DFT results

When N on O's site in cubic Sc2O3 (Ia-3) (net spin 1 μB at charge 0 and 0 μB at charge -1) is calculated with DD-r2SCAN (remark: such values missed their lab check), the spectral width of the emission at T = 0 K (e⁻ capture, initial q = 0) is 0.64 eV and the luminescence band width at 0 K for capture of a hole by the defect with charge -1 is 0.62 eV. We ran hybrid DFT (HSE06) on As_O in bixbyite In2O3 (Ia-3, no. 206) (net magnetization 1 μB (q = +4), 0 μB (q = +3)) (remark: it has rearranged away from the named sites; one charge is never the lowest (negative U); the host also self-traps holes; such values missed their lab check) and found that its luminescence band width at 0 K for capture of a hole by the defect with charge +3 is 0.38 eV. When As_O in m-ZrO2 (at the O site with 3 Zr neighbors (average distance 2.09 Å), spin moment 0 μB in the +1 charge state and 1 μB in the 0 charge state, with the +1 charge state in a metastable structure) is calculated with DFT (r2SCAN) (remark: it has rearranged away from the named sites; a lower electronic state was found; one charge is never the lowest (negative U); the host also self-traps holes; such values missed their lab check), the luminescence band width at 0 K for capture of a hole by the defect with charge 0 is 0.44 eV. When Ge on Mg's site in MgO (Fm-3m) (net spin 1 μB at charge +1 and 0 μB at charge 0) is calculated with hybrid DFT (HSE06) (remark: one charge is never the lowest (negative U); such values missed their lab check), the spectral width of the emission at T = 0 K (e⁻ capture, initial q = +1) is 0.82 eV and the luminescence band width at 0 K for capture of a hole by the defect with charge 0 is 0.76 eV. When Ir_Al in w-AlN (net magnetization 1 μB (q = -3), 0 μB (q = -4)) is calculated with hybrid DFT (HSE06) (remark: an unsure charge correction; such values missed their lab check), the luminescence band width at 0 K for capture of a hole by the defect with charge -4 is 0.42 eV. We ran DD-r2SCAN on Sn_La in A-type La2O3 (net magnetization 1 μB (q = 0), 0 μB (q = -1)) (remark: one charge is never the lowest (negative U); the host also self-traps holes; such values missed their lab check) and found that its luminescence band width at 0 K for capture of a hole by the defect with charge -1 is 0.51 eV. When Bi_Ga in beta-Ga2O3 (C2/m, no. 12) (Ga site, CN = 6 (O), d_avg = 2.00 Å, M = 1 μB (q = +1), 0 μB (q = 0)) is calculated with DFT (r2SCAN) (remark: such values missed their lab check), the spectral width of the emission at T = 0 K (e⁻ capture, initial q = +1) is 0.51 eV. We ran HISS on the V_In–Si_Ga complex in monoclinic InGaZnO4 (P2/m, no. 10) (cation-ordered structure, In site coordinated by 6 O, average distance 2.19 Å, total magnetic moment 1 μB for q = -1 and 0 μB for q = -2) (remark: such values missed their lab check) and found that its spectral width of the emission at T = 0 K (e⁻ capture, initial q = -1) is 0.53 eV.